Simulation summary

When SiO$_{2}$ (space group P6$_{3}$22, hexagonal) is calculated with PBE, the computed widest gap in the density of states around E$_{F}$ is 5.441 eV and the computed E$_{LUMO}$ − E$_{HOMO}$ is 5.441 eV. In experiments on SiO2 (phase not stated), the band gap is 9.0 eV (indirect).

We ran SevenNet-l3i5 (machine-learned potential) on $\mathrm{Pb_{Sn}}$ in Sr$_{2}$HfSnO$_{6}$ (space group C2/m, monoclinic) (site fraction 1/4) and found that its substitutional energy is 2.81 eV.

We ran PBEsol on a film, in (001) orientation, of MgCuAl$_{2}$ (slab thickness of about 7 Å) and found that its electronic density of states near the Fermi level (within about 0.2 eV) is 0.473 states/eV per atom.

We ran PET-OMat-S (machine-learned potential) on S substituting for P in GaAl3P2Sb2 (space group P-4m2) (1 in 8) and found that its substitutional energy is -0.06 eV.

We ran PET-OMat-S (machine-learned potential) on GdNiSi (space group P4/nmm, tetragonal) and found that its mean atomic volume is 18.1 A^3/atom.

When $\mathrm{F_{N}}$ (next to 6 Zr) in Hf$_{3}$Zr$_{4}$N$_{7}$ (space group P$\bar{1}$, triclinic) (site fraction 1/14) is calculated with SevenNet-l3i5 (machine-learned potential), the substitutional energy is -0.22 eV.

We ran PBEsol on N substituting for C (next to 4 Hf and 2 V) in VHf2NbC4 (space group Pmmm) (25% N) and found that its electronic density of states near the Fermi level (within about 0.4 eV) is 0.463 states/eV per atom.

We ran RPBE on ScAlO$_{3}$ (space group C2/m, monoclinic) (remark: doubtful) and found that its electron band mass is 1.50 m0.

When the (10$\bar{1}$0) surface plane of PtSb$_{2}$ (space group P$\bar{3}$m1, trigonal) (thickness t = 13.8 Å) is calculated with PET-OMAD-S (machine-learned potential), the γ$_{surf}$ is 0.83 J/m^2.

When the (010) surface plane of Al$_{4}$AsSb$_{3}$ (space group Cm, monoclinic) (thickness t = 8.6 Å) is calculated with TPSS, the ionisation energy is 5.02 eV.

When C substituting for N (next to 6 Hf) in Hf3TiN4 (space group R-3m) (25% C) is calculated with PBE, the electronic density of states near the Fermi level (within about 0.4 eV) is 0.311 states/eV per atom.

We ran PBE on Pb$_{4}$SnS$_{4}$Se (space group I4mm, tetragonal) and found that its harmonic average of the effective mass of holes over crystal directions is 0.233 m0.

When PbSe (space group Cmcm, orthorhombic) is calculated with LDA, the computed band gap E$_{g}$ is 0.64 eV. Experimentally, PbSe (phase not stated) has a band gap of 0.27 eV (300 K, at L point).

When the (100) surface plane of In$_{2}$GaSb$_{3}$ (space group I$\bar{4}$m2, tetragonal) (thickness t = 4.6 Å) is calculated with PBE, the mean NN distance is 2.751 Å, the distance between the top and bottom atomic planes of the slab is 3.264 Å and the minimum nearest-neighbour distance is 2.652 Å.

We ran SevenNet-l3i5+D3(BJ) (machine-learned potential) on the (11$\bar{2}$0) surface plane of CdInAlO$_{4}$ (space group R3m, rhombohedral) (thickness t = 6.7 Å) and found that its γ$_{surf}$ is 1.06 J/m^2.

When Na$_{2}$Au (space group I4/mcm, tetragonal) is calculated with PBEsol, the a-axis length is 7.284 Å, the c lattice constant is 5.560 Å, the crystal density is 5.470 g cm⁻³, the mean NN distance is 2.950 Å and the minimum nearest-neighbour distance is 2.780 Å. In the lab, Na2Au (I4/mcm) shows a = 7.415, c = 5.522 Å (C16).